{"formula": "the gas-phase dissociative electron attachment e⁻ + SnCl4 → SnCl3 + Cl⁻", "xc": "ωB97M-V//ωB97X-D3(BJ)", "remark": "not checked against measurements", "thermochemical reaction threshold ΔE(0 K) [eV]": -0.03}
{"formula": "the gas-phase dissociative ionization e⁻ + V(OMe)3 → V(OMe)2 + OCH3⁺ (rearranged) + 2 e⁻", "xc": "PBE0-D3(BJ)//ωB97X-D3(BJ)", "remark": "not checked against measurements", "thermochemical reaction threshold ΔE(0 K) [eV]": 10.59}
{"formula": "gas-phase dissociative electron attachment e⁻ + SiH3(SMe) → SiH3 + SMe⁻", "xc": "B2GP-PLYP-D3(BJ)//ωB97X-D3(BJ)", "remark": "not checked against measurements", "thermochemical reaction threshold ΔE(0 K) [eV]": 1.80}
{"formula": "dissociative electron attachment to gas-phase ReO2Cl yielding ReOCl⁻ + O", "xc": "PBE0-D3(BJ)//ωB97X-D3(BJ)", "remark": "not checked against measurements", "thermochemical reaction threshold ΔE(0 K) [eV]": 4.63}
{"formula": "gas-phase dissociative electron attachment e⁻ + pyridine → C5H4N (SMILES [c]1ccncc1) + H⁻", "xc": "r²SCAN-D4//ωB97X-D3(BJ)", "remark": "not checked against measurements", "thermochemical reaction threshold ΔE(0 K) [eV]": 3.84}
{"formula": "the gas-phase dissociative electron attachment e⁻ + PCl2(SMe) → PCl2⁻ + SMe", "xc": "CCSD(T)//ωB97X-D3(BJ)", "remark": "not checked against measurements", "thermochemical reaction threshold ΔE(0 K) [eV]": 1.03}
{"formula": "gas-phase dissociative ionization e⁻ + SiCpH2 → SiH2⁺ + Cp + 2 e⁻", "xc": "CCSD(T)//ωB97X-D3(BJ)", "remark": "not checked against measurements", "thermochemical reaction threshold ΔE(0 K) [eV]": 11.15}
{"formula": "gas-phase dissociative ionization e⁻ + BMeI2 → BI2 + CH3⁺ + 2 e⁻", "xc": "PBE0-D3(BJ)//ωB97X-D3(BJ)", "remark": "not checked against measurements", "thermochemical reaction threshold ΔE(0 K) [eV]": 14.26}
{"formula": "gas-phase dissociative ionization e⁻ + HfCp2(OH) → HfCp2⁺ + OH + 2 e⁻", "xc": "PBE0-D3(BJ)//ωB97X-D3(BJ)", "remark": "not checked against measurements", "thermochemical reaction threshold ΔE(0 K) [eV]": 10.64}
{"formula": "gas-phase dissociative ionization e⁻ + AlCl3(thf) → AlCl2(thf)⁺ + Cl + 2 e⁻", "case": "thf: tetrahydrofuran", "xc": "r²SCAN-D4//ωB97X-D3(BJ)", "remark": "not checked against measurements", "thermochemical reaction threshold ΔE(0 K) [eV]": 11.01}
{"formula": "gas-phase dissociative ionization e⁻ + Ni(MeCp)(OH) → Ni(MeCp)⁺ + OH + 2 e⁻", "xc": "ωB97M-V//ωB97X-D3(BJ)", "remark": "not checked against measurements; a ground state's spin is unsure", "thermochemical reaction threshold ΔE(0 K) [eV]": 10.74}
{"formula": "the gas-phase ion-pair formation e⁻ + SbHBr2 → SbHBr⁺ + Br⁻ + e⁻", "xc": "CCSD(T)//ωB97X-D3(BJ)", "remark": "not checked against measurements", "thermochemical reaction threshold ΔE(0 K) [eV]": 7.70}
{"formula": "H⁻ + WHCl2⁺ ion-pair channel of gas-phase WH2Cl2 under electron impact", "xc": "B2GP-PLYP-D3(BJ)//ωB97X-D3(BJ)", "remark": "not checked against measurements", "thermochemical reaction threshold ΔE(0 K) [eV]": 10.40}
{"formula": "gas-phase dissociative ionization e⁻ + MgCl(NHtBu) → Mg(NHtBu) + Cl⁺ + 2 e⁻", "xc": "r²SCAN-D4//ωB97X-D3(BJ)", "remark": "not checked against measurements", "thermochemical reaction threshold ΔE(0 K) [eV]": 17.85}
{"formula": "gas-phase dissociative ionization e⁻ + MnMe(CO)2 → Mn(CO)2 + CH3⁺ + 2 e⁻", "xc": "B2GP-PLYP-D3(BJ)//ωB97X-D3(BJ)", "remark": "not checked against measurements; spin-contaminated", "thermochemical reaction threshold ΔE(0 K) [eV]": 11.55}
{"formula": "gas-phase dissociative ionization e⁻ + TaF4(OiPr) → TaF4 + OiPr⁺ (rearranged) + 2 e⁻", "xc": "PBE0-D3(BJ)//ωB97X-D3(BJ)", "remark": "not checked against measurements", "thermochemical reaction threshold ΔE(0 K) [eV]": 10.25}